Calculated properties

Within GGA-PBEsol, a neutral iron vacancy defect (Vac_Fe) in WFe4Zn (space group F-43m) (24-atom supercell, elemental reference states) is found to have a formation energy of 1.43 eV.